First-principles data

- amorphous SiO₂ with 4.1 OH groups/nm², C atom (in a molecule with no bond to the surface; bonded to 2 H, C and I) of intact adsorbed EtI, coverage = 0.69/nm2: r2SCAN ΔSCF on r2SCAN+rVV10 geometries (remark: not checked against measurements; one small patch, and a learned potential made the glass; the surface is metastable, as it has a lower form) core-level C 1s binding-energy shift (relative to C bonded to 2 H, C and I in gaseous EtI) -0.60 eV, initial-state part of the C 1s shift (relative to C bonded to 2 H, C and I in gaseous EtI) 0.26 eV, final-state (screening) part of the C 1s shift (relative to C bonded to 2 H, C and I in gaseous EtI) -0.86 eV